Calculated properties

hexagonal close-packed Mg, under biaxial strain of -2.4% in the (11-20) plane
functional: DFT-r2SCAN
density of states within about 0.2 eV of the Fermi level: 0.340 states/eV per atom
mean in-plane stress, positive in tension: -2.043 GPa